Computed values

Within PBEsol ΔSCF on r2SCAN+rVV10 geometries, a Mo atom (in C5MoO5; bonded to 5 C, and to 2 Ni and 2 Al of the surface) of reacted Mo(CO)6 (split into C5MoO5 (on Al and Ni) and CO (on Ni)) on bare NiAl(110) (coverage 1.08 per nm²) (remark: its lab check passed, but had no case like this; its calibration, in a metal, may not carry over; other products may be lower; less sure for a transition metal in a compound) is found to have a Mo 3d5/2 BE (vs. E_F, one-point calibration to experiment) of 228.20 eV.
the gas-phase ligand exchange Ni(CH2CHCH2)Cp + AlCl3 → Ni(CH2CHCH2)Cl + AlCpCl2 was studied in ωB97X-D3(BJ), where its Ni–C interatomic distance for the bond that reacts in the first reactant equals 2.08 angstrom, its MBO(Ni–C) for the reacting bond in the first reactant equals 1.74, its first reactant's Hirshfeld charge on nickel equals 0.10 e, its R_Al–Cl (reacting bond in reactant 2) equals 2.07 angstrom, its Al-Cl Mayer BO (reacting bond, reactant 2) equals 1.27 and its net atomic charge of Al in the second reactant from Hirshfeld analysis equals 0.54 e.
Within optB88-vdW//rev-vdW-DF2, an adlayer of AlF on Al-terminated Al3Ti(110) (1.4 nm² cell) (remark: not checked against measurements) is found to have a mean energy of adsorption per adsorbed species at 0.7 nm⁻² (more negative = stronger binding, zero = unbound) of -1.77 eV, a mean energy of adsorption per adsorbed species at 2.1 nm⁻² (more negative = stronger binding, zero = unbound) of -1.82 eV, a mean energy of adsorption per adsorbed species at 6.4 nm⁻² (more negative = stronger binding, zero = unbound) of -1.87 eV and a mean energy of adsorption per adsorbed species at 8.6 nm⁻² (more negative = stronger binding, zero = unbound) of -1.86 eV.
Within DFT-HSE06, Co on Ga's site in wurtzite GaN [P63mc] (charge -1, spin 3/2, about C3v symmetry, nucleus: Ga with 4 N at 1.91 to 1.97 Å, 3.17 Å from the atom with the most spin, mean of 3 alike) is found to have a ⁶⁹Ga quadrupole coupling constant of -13.3 MHz, a quadrupolar asymmetry parameter η_Q of 0.34, an atomic spin population (Voronoi partitioning) of 0.004 electrons, an atomic s spin population ρ_s (PAW sphere) of 0.001 electrons, a PAW-sphere p spin population of the atom of 0.002 electrons and a d-orbital spin population in the atom's PAW sphere of 0.001 electrons.
cubic Cu (copper) [Fm-3m] (sheared along [11-2] on the (111) plane with hydrostatic pressure held at 8 GPa, remaining stresses relaxed, stress and strain referenced to the hydrostatically compressed crystal) was studied in DFT-PBEsol, where its true shear stress at a shear strain of 1.4% equals 0.60 GPa, its true shear stress at a shear strain of 3.5% equals 1.35 GPa, its true shear stress at a shear strain of 7% equals 2.26 GPa, its true shear stress at a shear strain of 10.5% equals 2.72 GPa, its true shear stress at a shear strain of 12.2% equals 2.80 GPa and its true shear stress at a shear strain of 14% equals 2.79 GPa.
CaAu [Cmcm] (axes a < c < b) was studied in RPBE + Boltzmann transport with electron-phonon scattering (remark: the same calculation in r2SCAN missed its lab check on Hall coefficients for a constant mean free path), where its ordinary Hall effect (OHE) coefficient in a weak a-axis magnetic field at 295 K (negative for electrons) equals -1.08 ×10⁻¹⁰ m³/C, its weak-field ordinary Hall coefficient at 295 K with the magnetic field along the b axis equals 0.130 ×10⁻¹⁰ m³/C, its low-field ordinary Hall coefficient R_H at 295 K for B ∥ c equals -0.056 ×10⁻¹⁰ m³/C, its ordinary R_H at 295 K (low-field limit, directional average, negative if electron-like) equals -0.334 ×10⁻¹⁰ m³/C and its phonon-limited μ_H at 295 K (from directional averages) equals 2.2 cm²/Vs.
Within HSE06 on r2SCAN geometries, an O atom (bonded to 1 In and 2 Ga at 1.88 to 2.13 Å) in amorphous In-Ga-Zn oxide (In:Ga:Zn = 1:3:6) (defect-free, quenched sample 1) (remark: such values missed their lab check; a learned potential made the glass) is found to have an electric quadrupole coupling constant C_Q of the O-17 nucleus of 5.62 MHz.
O at the asymmetric 52.2° grain boundary (3 -4 0)/(2 -11 10) (Σ75) in bcc Mo (lowest arrangement found, 1.34 solute atoms per nm²) was studied in RPBE (remark: not checked against measurements), where its per-solute average segregation energy vs. the ground-state site in bulk Mo, negative if bound equals -2.56 eV.
Within r2SCAN+rVV10//rev-vdW-DF2, the surface reaction cyclo[CH2CH2CH2CH2CH2CH2CHCH](ads) → cyclo[CH2CH2CH2CHCH2CH2CHCH](ads) + H(ads) on Ir(111) (remark: the same calculation in rev-vdW-DF2 missed its lab check) is found to have an E_a from the adsorbed reactant of 0.80 eV and a transition-state energy referenced to the vapor-phase reactant of -1.23 eV.
Within r2SCAN ΔSCF on r2SCAN+rVV10 geometries, a Cl atom (in Cl2HSi; bonded to Si) of reacted SiHCl3 (split into Cl2HSi (on W) and Cl (on W)) on pristine W(110) (surface concentration Γ = 0.88 nm⁻²) (remark: its lab check passed, but had no case like this; other products may be lower) is found to have a Cl 2p3/2 BE (vs. E_F, one-point calibration to experiment) of 199.01 eV.
Within r2SCAN with semicore states, an O atom (bonded to 3 In and 1 Zn at 2.05 to 2.28 Å) in amorphous InGaZnO_x (In/Ga/Zn molar ratio 3/1/2) (pristine structure from quench run 6) (remark: such values missed their lab check; a learned potential made the glass) is found to have an electric quadrupole coupling constant C_Q of the O-17 nucleus of 2.12 MHz.
Within r2SCAN+rVV10, a single Mg adatom on suspended graphene containing a triple vacancy (at its adsorption site) is found to have a net Bader charge of Mg of 1.66 e, an atomic moment of magnesium by Hirshfeld analysis of 0.00 μ_B, a total magnetic moment of 0 μ_B and a shortest magnesium–carbon distance of 2.03 angstrom.
Within collision theory for hard spheres 5 Å across, the gas-phase insertion ZrCl4 + SiH2 → Zr(SiH2Cl)Cl3 (remark: not checked against measurements; no saddle was found, and the real rate may be far lower; may be far slower at low pressure) is found to have a log10 of an upper limit on the rate constant (cm³ molecule⁻¹ s⁻¹) at 100 °C in the high-pressure limit of -9.4, a log10 of an upper limit on the rate constant (cm³ molecule⁻¹ s⁻¹) at 200 °C in the high-pressure limit of -9.3, a log10 of an upper limit on the rate constant (cm³ molecule⁻¹ s⁻¹) at 300 °C in the high-pressure limit of -9.3 and a log10 of an upper limit on the rate constant (cm³ molecule⁻¹ s⁻¹) at 400 °C in the high-pressure limit of -9.2.
The reaction O-H* + HfCl4 → O-HfCl3* + HCl at a full inhibitor layer of butanethiol (bound by BuSH → C4H9S* + H*; 0.7 per nm²) on dehydrated a-SiO2 (1.4 free OH nm⁻², strained and exposed Si) (supercell area of 1.45 nm²) was studied in ωB97M-V//r2SCAN+rVV10 (remark: not checked against measurements; one patch of a glass that a learned potential made; the slab has a lower form), where its apparent activation energy relative to the separated reactants equals -0.24 eV, its activation energy E_a referenced to the adsorbed state equals 0.93 eV, its shift of the transition-state energy by the inhibitor, inhibited less uninhibited surface, each at its best site equals 0.04 eV, its reaction energy to the adsorbed products, relative to the separated reactants equals -0.47 eV and its E(separated products) − E(separated reactants) equals -0.15 eV.
Within rev-vdW-DF2, HfCp2Me2 adsorbed on bare RuO2(110) (non-dissociative adsorption, θ = 0.85 nm⁻²) (remark: the same calculation in r2SCAN+rVV10 missed its lab check; at best metastable, as a reacted form is lower in r2SCAN+rVV10) is found to have an adsorption energy E_ads (negative = exothermic) of -1.98 eV.
Within RPBE//rev-vdW-DF2, the reaction H2* → 2 H* on Ru(0001) precovered with 3.9 C2H5 per nm² (1.02 nm² cell) is found to have an E_a of the reverse step, with the products adsorbed apart as the reference of 0.84 eV, a transition-state energy referenced to the vapor-phase reactant of 0.01 eV and a change in apparent activation energy relative to the clean surface, both measured from the gas phase of 0.26 eV.